[hybrid DFT (HSE06)] orthorhombic Sr3Rh8B6 (Fmmm, no. 69): density of states within about 0.4 eV of the Fermi level = 0.210 states/eV per atom
[DFT-PBEsol] hexagonal Sc2AsSe (P6_3/mmc, no. 194): density of states within about 0.4 eV of the Fermi level = 0.416 states/eV per atom, shear modulus (Hill average) = 59.30 GPa, Young's modulus (Hill average) = 146.1 GPa, elastic constant C11 = 152.1 GPa, elastic constant C12 = 51.62 GPa, elastic constant C13 = 61.72 GPa
[DFT-PBEsol] orthorhombic Sc5Ge3 (Fmmm, no. 69), neutral scandium vacancy (V_Sc) (11-fold site), 32-atom simulation cell: density of states within about 0.4 eV of the Fermi level = 1.006 states/eV per atom
[DFT (r2SCAN)] hexagonal Ag5In (P-62m, no. 189): density of states within about 0.4 eV of the Fermi level = 0.269 states/eV per atom
[rev-vdW-DF2] tetragonal Hf2Ge (I4/mcm, no. 140): density of states within about 0.4 eV of the Fermi level = 0.445 states/eV per atom
[PBEsol+D3(BJ)] AlB3P2As2 (P3m1), neutral As vacancy (3-fold site), 32-atom cell: density of states within about 0.4 eV of the Fermi level = 0.095 states/eV per atom
[DFT (r2SCAN)] rocksalt ZrN (Fm-3m, no. 225), vanadium atom occupying a zirconium lattice site, V doping level: 12.5%: density of states within about 0.4 eV of the Fermi level = 0.280 states/eV per atom, spin polarisation near the Fermi level = -9.86 %, net spin moment of the cell = 1.711 μB, largest spin moment on one atom = 2.019 μB
[r2SCAN-L] monoclinic HfPt7 (C2/m, no. 12): density of states within about 0.4 eV of the Fermi level = 0.807 states/eV per atom